First-principles data

At the DFT-r2SCAN level, Hf0.5Zr0.5O2 with the monoclinic P21/c structure and 6.25% cationic substitution by Ti (clamped to the polar phase's (001) plane at -2% biaxial strain, in its own lowest orientation, one quasi-random Hf15Zr15Ti2O64 cell) (remark: not checked against measurements) shows a smallest of the three pseudocubic lattice parameters of 4.930 Å, a pseudocubic lattice parameter bpc, with apc ≤ bpc ≤ cpc of 5.160 Å and a pseudocubic long-axis length of 5.357 Å.
At the ωB97M-V//ωB97X-D3(BJ) level, the gas-phase reaction NH3 + cyclo[CH2SiH2CH2SiH2] → CH3SiH2CH2SiH2NH2 (second reactant: a molecular model of a carbosilane ring of two Si; surface modeled: a low-k organosilicate) shows an Eckart tunneling correction factor for the highest transition state at 100 °C of 1.1, an Eckart tunneling correction factor for the highest transition state at 200 °C of 1.1, an Eckart tunneling correction factor for the highest transition state at 300 °C of 1 and an Eckart tunneling correction factor for the highest transition state at 400 °C of 1.